tetragonal BaPt2Cd2 (space group I4/mmm, No. 139), at p = 3 GPa; DFT-r2SCAN; electronic density of states near the Fermi level (within about 0.2 eV) 0.373 states/eV per atom
ScZrNi4Al2 (space group P-6m2); PET-OMat-S (machine-learned potential); incompressibility 132 GPa
cubic CeO2, [001] axis strained uniaxially by -0.75%; PET-OMat-S+D3(BJ) (machine-learned potential); strain energy per atom 0.705 meV per atom; uniaxial stress σ (positive in tension) -2.254 GPa
tetragonal PdCuAsO (space group P4/nmm, No. 129); MACE-MPA-0 (machine-learned potential); atomic volume 17 A^3/atom
rhombohedral PbSnSSe (space group R3m, No. 160); DFT-r2SCAN; lowest ω_opt(Γ) (< 0 if imaginary) -42.16 1/cm
FePd7 (space group Fm-3m); BEEF-vdW; magnetization M 0.7 μB per atom
cubic Al4Sb3As (space group P-43m, No. 215); DFT-r2SCAN; lattice thermal conductivity (κ_xx + κ_yy + κ_zz)/3 at 300 K 45.04 W/m·K; Tr(κ_L)/3 at 300 K with zero isotopic mass variance 46.47 W/m·K
tetragonal CaHfN2 (space group P4/nmm, No. 129); DFT-HSE06; formation enthalpy -1.4 eV/atom